First-principles data

## MFM capacitor at V = 0 (film: Pca21 Hf0.5Zr0.5O2 (111), both electrodes: Ru (0001)), cation-ordered monodomain film of 6 cation layers, hcp Ru strained to the film lattice, sharp interfaces, P relative to cubic fluorite, top interface with 1/2 excess H per terminal cation, P toward the bottom electrode
TASK on r²SCAN+rVV10 geometries results
remark: the same calculation in HSE06 missed its lab check
φ_Bn at the interface where P points from the electrode into the film: 2.30 eV
n-type SBH (polarization into the interface): 2.41 eV
E_F − E_V at the interface that the polarisation points away from: 3.00 eV
hole barrier height for polarization directed toward the interface: 2.90 eV

## short-circuited TaC(111)/Pca2_1-Hf0.5Zr0.5O2(001)/TaC(111) heterostructure with each electrode terminated by its Ta plane, cation-ordered monodomain film of 8 cation layers, rocksalt TaC electrodes strained to the film lattice, sharp interfaces, P relative to cubic fluorite
r²SCAN+rVV10 results
remark: the same calculation in HSE06 missed its lab check
φ_Bn at the interface where P points from the electrode into the film: 1.09 eV
n-type SBH (polarization into the interface): 1.67 eV
E_F − E_V at the interface that the polarisation points away from: 3.54 eV
hole barrier height for polarization directed toward the interface: 2.96 eV

## a shorted capacitor of tetragonal (P4mm) PbTiO3 (001) between Rh(001) electrodes, 17 cation planes thick, ending in PbO, fcc Rh strained to fit the film, abrupt single-domain model
spin-polarized r²SCAN+rVV10 on geometries relaxed without spin results
remark: the same calculation in HSE06 missed its lab check
φ_Bn at the interface where P points from the electrode into the film: 1.02 eV
n-type SBH (polarization into the interface): 0.80 eV
E_F − E_V at the interface that the polarisation points away from: 1.03 eV
hole barrier height for polarization directed toward the interface: 1.25 eV

## a shorted capacitor of wurtzite AlN (0001) between Ag(111) electrodes, 8 cation planes thick, fcc Ag strained to fit the film, abrupt single-domain model
TASK on r²SCAN+rVV10 geometries results
remark: the same calculation in HSE06 missed its lab check; the electrode is strained by up to 5.3%; an electrode reconstructed
φ_Bn at the interface where P points from the electrode into the film: 4.77 eV
n-type SBH (polarization into the interface): 3.29 eV
E_F − E_V at the interface that the polarisation points away from: 1.21 eV
hole barrier height for polarization directed toward the interface: 2.69 eV

## shorted MIM structure with TiC(001) plates and a (001)-oriented P4mm BaTiO3 insulator, 16 cation planes thick, ending in TiO2 below and BaO above, rock-salt TiC strained to fit the film, abrupt single-domain model, polarized away from the top interface
r²SCAN+rVV10 results
remark: the same calculation in HSE06 missed its lab check; the electrode is strained by up to 8.2%; sensitive to the k-mesh; carriers spilled into the film in r2SCAN+rVV10, so barriers and fields reflect a pinned band edge, not the interface
φ_Bn at the interface where P points from the electrode into the film: -0.15 eV
n-type SBH (polarization into the interface): -0.13 eV
E_F − E_V at the interface that the polarisation points away from: 2.38 eV
hole barrier height for polarization directed toward the interface: 2.36 eV

## a shorted capacitor of polar (Pca21) Hf0.5Zr0.5O2 (001) between Mo(110) electrodes, 8 cation planes thick, ordered alloy, bcc Mo strained to fit the film, abrupt single-domain model, polarization counted from cubic fluorite, with Nb in place of all the outermost cations and 1/2 O added for each outermost cation at its top interface, polarized away from the top interface
LDA on r²SCAN+rVV10 geometries results
remark: the same calculation in HSE06 missed its lab check
φ_Bn at the interface where P points from the electrode into the film: 1.76 eV
n-type SBH (polarization into the interface): 1.16 eV
E_F − E_V at the interface that the polarisation points away from: 2.23 eV
hole barrier height for polarization directed toward the interface: 2.83 eV

## MFM capacitor at V = 0 (film: Pca21 HfO2 (001), both electrodes: Al (111)), thickness 8 cation planes, fcc-Al strained in plane to the ferroelectric, atomically sharp interfaces, monodomain, polarization with respect to the cubic fluorite phase
TASK on r²SCAN+rVV10 geometries results
remark: the same calculation in HSE06 missed its lab check; the electrode is strained by up to 7.3%
φ_Bn at the interface where P points from the electrode into the film: 2.18 eV
n-type SBH (polarization into the interface): 2.32 eV
E_F − E_V at the interface that the polarisation points away from: 3.64 eV
hole barrier height for polarization directed toward the interface: 3.51 eV

## tetragonal-phase (P4mm) PbTiO3(001) with SrO-terminated SrRuO3(001) top and bottom contacts shorted together, t_FE = 25 cation layers, TiO2-terminated, cubic perovskite SrRuO3 strained to the FE lattice, sharp interfaces, single domain
PBEsol on r²SCAN+rVV10 geometries results
remark: the same calculation in HSE06 missed its lab check; sensitive to spin; carriers spilled into the film in r2SCAN+rVV10, so barriers and fields reflect a pinned band edge, not the interface
φ_Bn at the interface where P points from the electrode into the film: 1.36 eV
n-type SBH (polarization into the interface): -0.31 eV
E_F − E_V at the interface that the polarisation points away from: 0.25 eV
hole barrier height for polarization directed toward the interface: 1.92 eV